Calculated properties

Within r²SCAN, a neutral Te vacancy defect (v_Te) (site 1 of 3) in rhombohedral Cd7S3SeTe3 [R3m, rhombohedral] (supercell of 42 atoms) is found to have a mean outward shift of the defect site's first shell of neighbours of -0.444 Å and a largest shift of a host atom of 0.710 Å.

A nanosheet of monoclinic Al2S2Se [C2/m, monoclinic] (1 ML) was studied in rVV10 (remark: doubtful), where its hole mass (harmonic mean over directions) equals 0.425 m_e.

The (11-20) surface of hexagonal Sc2N [P63mc, hexagonal] (8.0 Å slab) was studied in HSE, where its work function equals 3.12 eV.

Within SevenNet-0 (machine-learned potential), a substitutional Cu impurity at the Mg site (Cu_Mg) in cubic MgHfZn2 [Fm-3m, cubic] (on 1 of 8 sublattice sites) is found to have a substitution energy of 0.37 eV.

The (11-20) surface of rhombohedral Ir3Co4 [R-3m, rhombohedral] (3.9 Å slab) was studied in r²SCAN, where its work function equals 4.58 eV.

Within r²SCAN, neutral antisite Zn on the Ti sublattice (Zn_Ti) in tetragonal HfTiZnGa [I-4m2, tetragonal] (supercell of 32 atoms) is found to have a density of states within about 0.4 eV of the Fermi level of 0.653 states/eV per atom.

Within GGA-PBEsol, BaZn2AlGa4 [Immm] is found to have a volume of 19.6 Å³/atom.

A nanosheet of rhombohedral HfZrVS6 [R3, rhombohedral] (2 layers thick) was studied in rMS-RPBEl, where its net moment equals 0.11 μB/atom.

Within DFT-LDA, Zn substituting for Li in LiSrBi [P4/nmm] (1 in 8) is found to have a substitution energy of 1.55 eV.

Within HSEsol, the (11-20) surface of hexagonal MnCuGa [P-6m2, hexagonal] (6.1 Å slab) is found to have a net moment of 1.37 μB/atom.

In experiments on bulk In2S3 (β, I41/amd), the band gap is 2.1 eV (indirect). Within GGA-PBEsol, the (10-10) surface of rhombohedral indium sulfide [R-3c, rhombohedral] (7.6 Å slab) is found to have a calculated band gap of 1.48 eV.

A neutral Ga vacancy defect (v_Ga) (site 2 of 3) in tetragonal MgY4Ga3 [P4/mmm, tetragonal] (supercell of 32 atoms) was studied in GGA-PBEsol, where its density of states within about 0.4 eV of the Fermi level equals 0.700 states/eV per atom.

A nanosheet of bismuth selenobromide was studied in GGA-PBEsol (remark: doubtful), where its electron affinity equals 4.63 eV.

A neutral C vacancy in CsBC4N4 [C2/c] (40-atom cell, from the pure elements) was studied in MACE-MPA-0+D3(BJ) (machine-learned potential), where its defect formation energy equals 2.16 eV.

The (100) surface of tetragonal RbCl2 [I4/mmm, tetragonal] (9.0 Å slab) was studied in GGA-PBEsol, where its surface energy equals 0.25 J/m2.

The (100) surface of tetragonal CaFeCoC2 [I-4m2, tetragonal] (10.2 Å slab) was studied in r²SCAN, where its density of states within about 0.2 eV of the Fermi level equals 0.463 states/eV per atom.